LiZrNiIn (space group P4_222)
functional: PBEsol
energy of formation: -0.21 eV/atom

FePdNi (space group I4mm)
functional: r2SCAN+rVV10
computed band gap: 0.00 eV

scheelite-type PbWO4, uniaxial strain ∥ [001]: +0.5%
functional: LDA
mean electron mass: 0.93 m_e

CrGe2 (space group P6_222)
functional: LAK
remark: doubtful: it includes the strain energy of another functional's geometry
energy of formation: 0.42 eV/atom

CsRb2MnO4 (space group I-4)
functional: PBEsol+U
largest spin moment on one atom: 1.879 μB

YCu (space group Cmcm), at the lattice parameters of YAu
functional: r2SCAN+SOC
computed band gap: 0.00 eV
experiment: unstrained YCu (B2 (CsCl type), Pm-3m): band gap = 0 eV (a metal, no gap)

Tl3Na6SbAs2O12 (space group I222)
functional: SevenNet-0 (machine-learned potential)
remark: without LO-TO splitting
top optical phonon: 754 cm-1

NiPd3InSb (space group P3m1)
functional: AM05
density of states within about 0.2 eV of the Fermi level: 0.582 states/eV per atom

AmOBr, two-dimensional (2D) nanosheet, +2.25% in-plane biaxial strain
functional: PBEsol
remark: doubtful
density of states within about 0.2 eV of the Fermi level: 1.657 states/eV per atom
spin polarisation near the Fermi level: 100 %

Zn4HgS2Te3 (space group Cm)
functional: MACE-MPA-0 (machine-learned potential)
energy of formation: -0.49 eV/atom

Na2CdSTe (space group P3m1)
functional: BEEF-vdW
lowest optical phonon at the zone centre (negative if imaginary): 65.30 cm⁻¹

NiAgPd3Al (space group P-6m2)
functional: EAM (force field)
volume: 15.2 Å³/atom

V3HfCN3 (space group P4/mmm), at the lattice parameters of Ti3HfCN3
functional: rVV10
remark: doubtful
net moment: 0.01 μB/atom

MgVO3 (space group R-3), spins alternating (10-10) planes
functional: r2SCAN+D3(BJ)-ATM
net moment: 0.00 μB/atom

Zn9Se8 (space group Fm-3m), at the lattice parameters of Co9Se8
functional: HSE06
computed band gap: 0.00 eV

LuTaN2O (space group P21/c)
functional: PBEsol
mean distance from the Lu site to its 7 nearest neighbours: 2.405 Å